layered LiRhO$_{2}$ (R$\bar{3}$m)
functional: DFT (r2SCAN)
average on-site harmonic force constant for lithium: 33 N/m
average on-site harmonic force constant for rhodium: 500 N/m
average on-site harmonic force constant for oxygen: 205 N/m

triclinic scandium vanadium oxide Sc$_{2}$VO$_{5}$ (P1)
functional: r2SCAN+U
average on-site harmonic force constant for scandium: 241 N/m
average on-site harmonic force constant for vanadium: 431 N/m
average on-site harmonic force constant for oxygen: 215 N/m

Lu3BiO3 (C2/m)
functional: DFT (r2SCAN)
average on-site harmonic force constant for lutetium: 182 N/m
average on-site harmonic force constant for bismuth: 101 N/m
average on-site harmonic force constant for oxygen: 158 N/m

monoclinic potassium lithium manganese oxide KLiMnO$_{2}$ (C2/m)
functional: r2SCAN+U
average on-site harmonic force constant for potassium: 44 N/m
average on-site harmonic force constant for lithium: 92 N/m
average on-site harmonic force constant for manganese: 178 N/m
average on-site harmonic force constant for oxygen: 134 N/m

tetragonal magnesium indium gallium selenide MgInGaSe$_{4}$ (I$\bar{4}$)
functional: r2SCAN+rVV10
average on-site harmonic force constant for magnesium: 97 N/m
average on-site harmonic force constant for indium: 146 N/m
average on-site harmonic force constant for gallium: 159 N/m
average on-site harmonic force constant for selenium: 123 N/m

tetragonal Ca$_{2}$GeB$_{2}$O$_{7}$ (P$\bar{4}$2$_{1}$m)
functional: DFT (r2SCAN)
average on-site harmonic force constant for calcium: 147 N/m
average on-site harmonic force constant for germanium: 605 N/m
average on-site harmonic force constant for boron: 453 N/m
average on-site harmonic force constant for oxygen: 316 N/m

TiGeSi (Cmcm)
functional: DFT (r2SCAN)
average on-site harmonic force constant for titanium: 190 N/m
average on-site harmonic force constant for germanium: 155 N/m
average on-site harmonic force constant for silicon: 142 N/m

trigonal La$_{2}$O$_{2}$(CN$_{2}$) (lanthanum oxycyanamide) (P$\bar{3}$m1)
functional: DFT (r2SCAN)
average on-site harmonic force constant for lanthanum: 201 N/m
average on-site harmonic force constant for carbon: 847 N/m
average on-site harmonic force constant for oxygen: 134 N/m
average on-site harmonic force constant for nitrogen: 470 N/m

monoclinic NdAlGe$_{2}$O$_{7}$ (P2$_{1}$/c)
functional: DFT (r2SCAN)
average on-site harmonic force constant for neodymium: 232 N/m
average on-site harmonic force constant for aluminum: 352 N/m
average on-site harmonic force constant for germanium: 588 N/m
average on-site harmonic force constant for oxygen: 279 N/m

rhombohedral hafnium tin oxide HfSnO$_{3}$ (R$\bar{3}$)
functional: r2SCAN+rVV10
average on-site harmonic force constant for hafnium: 381 N/m
average on-site harmonic force constant for tin: 162 N/m
average on-site harmonic force constant for oxygen: 190 N/m

tetragonal yttrium copper silicide YCu$_{2}$Si$_{2}$ (I4/mmm)
functional: DFT (r2SCAN)
average on-site harmonic force constant for yttrium: 122 N/m
average on-site harmonic force constant for copper: 105 N/m
average on-site harmonic force constant for silicon: 177 N/m

trigonal palladium iridium fluoride PdIr$_{2}$F$_{9}$ (P321)
functional: DFT (r2SCAN)
average on-site harmonic force constant for palladium: 126 N/m
average on-site harmonic force constant for iridium: 693 N/m
average on-site harmonic force constant for fluorine: 148 N/m

orthorhombic scandium nickel silicide ScNiSi (Pnma)
functional: DFT (r2SCAN)
average on-site harmonic force constant for scandium: 130 N/m
average on-site harmonic force constant for nickel: 118 N/m
average on-site harmonic force constant for silicon: 163 N/m

rhombohedral ZnGaAsS (R3m)
functional: DFT (r2SCAN)
average on-site harmonic force constant for zinc: 92 N/m
average on-site harmonic force constant for gallium: 172 N/m
average on-site harmonic force constant for arsenic: 198 N/m
average on-site harmonic force constant for sulfur: 135 N/m

orthorhombic zirconium oxide Zr$_{6}$O$_{11}$ (Pmm2)
functional: DFT (r2SCAN)
average on-site harmonic force constant for zirconium: 294 N/m
average on-site harmonic force constant for oxygen: 209 N/m

cubic intermetallic YbCd (Pm$\bar{3}$m)
functional: DFT (r2SCAN)
average on-site harmonic force constant for ytterbium: 63 N/m
average on-site harmonic force constant for cadmium: 45 N/m